Compound  Space group  Theory  Drude plasma energy (maximum over directions) [eV]  Plasma frequency ratio (largest/intermediate)
Al3Th  P63/mmc  r2SCAN+rVV10  5.17  1.2
Sc2ZrReC4  Immm  r2SCAN+rVV10  5.36  1.8
KNa2NiSn3  Cmcm  r2SCAN+rVV10  3.93  5.9
ZrRhPb  P-62m  r2SCAN+rVV10  4.39  4.6
TaNbSe6  P21/m  r2SCAN+rVV10  1.75  2.0
BaMo3Se3  P63/m  r2SCAN+rVV10  4.44  6.2
La2MgSi2  P4/mbm  r2SCAN+rVV10  2.46  1.1
C2I5Y4  C2/m  r2SCAN+rVV10  2.71  3.1
K2Mo3S3  P-6m2  r2SCAN+rVV10  3.95  5.0
I3IrY3  P21/m  r2SCAN+rVV10  2.19  1.6
LaPt2B  P6222  r2SCAN+rVV10  3.29  1.3
PrRhSn  P-62m  r2SCAN+rVV10  3.31  1.3